First-principles data

compound  symmetry  case  theory  remark  result
trigonal Sn5Ge2Si5  P3m1  neutral Ge-on-Sn antisite defect (site 4 of 5), 36-atom cell  r2SCAN-L  -  DOS near EF (about ±0.4 eV) 0.075 states/eV per atom
tetragonal Li2LaAlO4  I-42m  Mg-on-Li substitution, 1 in 8  SevenNet-l3i5 (machine-learned potential)  doubtful: it relaxed to a cell whose proportions differ from the given one's by over 8%  energy of substitution 1.68 eV